{"compound": "low quartz (silicon dioxide)", "system": "C-F pair (C_{Si}–F_{O}), μ_tot(q = +1) = 0 μB, μ_tot(q = 0) = 1 μB, q = +1 in a metastable atomic configuration", "method": "HSE06 + one-dimensional multiphonon theory", "remark": "it has rearranged away from the named sites; such values missed their lab check badly, and real capture can be far faster", "direct multiphonon-emission cross section for valence-band hole capture at 300 K, q = 0 [cm²]": 3.5e-22, "direct multiphonon-emission cross section for valence-band hole capture at 150 K, q = 0 [cm²]": 2.2e-22, "direct multiphonon-emission cross section for valence-band hole capture at 450 K, q = 0 [cm²]": 1e-21, "hole trapping coefficient at 300 K via direct multiphonon emission, trap charge state 0 prior to capture [cm³/s]": 2e-15, "Ea of the hole-capture cross-section σp(T) around 300 K (initial charge state q = 0) [eV]": 0.05}
{"compound": "a 3-atom Ta cluster on bare β-Si3N4(0001)", "system": "lowest form found, unreacted with the surface", "method": "GGA-PBEsol", "remark": "the same calculation in r2SCAN+rVV10 missed its lab check; rests on an intact structure that is metastable against reacting with the surface; the surface is metastable, as it has a lower form", "per-atom energy with the bulk metal as zero [eV]": 0.71, "average binding energy per atom of the supported cluster, free-atom reference (positive = bound) [eV]": 8.22}